crystal; space group; expt.; functional; formation energy from the elements [eV per atom]
Cs2TlCuO2; C2/c; -; r2SCAN+U; -1.09
Tl2Pb2Cu2GeSiO8; P-1; -; r2SCAN+U; -1.53
HfSi; F-43m; HfSi (Pnma): formation enthalpy = -142.26 kJ/mol, or -0.73719 eV/atom; HSE06+D3; 0.64
Sc2TiCN2; I4/mmm; -; r²SCAN; -1.71
KGaTe2; C2/c; -; vdW-DF-cx; -0.67
HgZn2Se3; Imm2; -; r2SCAN+rVV10; -0.62
Pd3P4S2; Pbca; -; HSE06+D3; -0.56
Pb3Bi2Te6; P3_112; -; r2SCAN+rVV10; -0.35
Ag2InIrO4; P-31m; -; HSE; -0.77
Mo3Ir; Pm-3n; -; GGA-PBEsol; -0.10
CsMnGaF7; C2; -; r2SCANh; -2.99
NaSrCdAlS4; Pc; -; r²SCAN; -1.47
Cu2In2O5; Pna2_1; -; r2SCAN+U; -1.43
MgIn3N4; P-43m; -; r2SCAN+rVV10; -0.12
rhombohedral lead niobate; R3m; -; r²SCAN; -2.60
Ba4NiP2; I-42d; -; r²SCAN; -0.78
AlSi2C2N; R3m; -; r²SCAN; -0.71
TlCuCd2Sb2Se6; I-42m; -; r²SCAN; -0.46
PaOs2; P6_3/mmc; -; r²SCAN; -0.32
Be5Al6O14; P2_1; -; r²SCAN; -3.11
AgAlP2S6; P-31c; -; r2SCAN+rVV10; -0.53
Ti3BeB5; R32; -; r²SCAN; -0.95
MgHfSb2F12; P3; -; rev-vdW-DF2; -3.06
BaAg2SnSe4; I222; -; r²SCAN; -0.88
TiMnCo4Zn2; P4/mmm; -; GGA-PBEsol; -0.18
Bi(IO3)(SO4) (bismuth iodate sulfate); P2_1/c; -; r2SCAN+rVV10; -1.11
CoPtSi; Pnma; -; r²SCAN; -0.47
La2Cu2O5; Pna2_1; -; r2SCAN+U; -2.42
ZnGa12As2Se13; Cm; -; r²SCAN; -0.66
RbCuTeSe3; P212121; -; r²SCAN; -0.49
Tm2O3 (thulium sesquioxide); R-3c; Tm2O3 (Ia-3): formation enthalpy = -451 kcal/mol, or -3.91 eV/atom; r²SCAN; -3.95
Nb2Zn5Al; P4/mmm; -; r²SCAN; -0.27